Q: What does GGA-PBEsol give for a (11-20) slab of La2Ca3 in R-3m (film 3.7 angstroms in thickness)?
A: The density of states within about 0.2 eV of the Fermi level is 1.830 states/eV per atom.

Task: estimate the r²SCAN result for the (11-20) surface of Au3Ag2In4 in P3m1 (9.0 Å film).
Answer: work function 4.4 eV

Q: What does r²SCAN+rVV10 give for a (110) slab of FeCrSb4 in P2/m (film 11.1 angstroms in thickness)?
A: The work function is 4.7 eV.

Task: estimate the GGA-PBEsol result for a (110) thin film of AgPdSr2 (ca. 13 Å thick).
Answer: calculated band gap 0.0 eV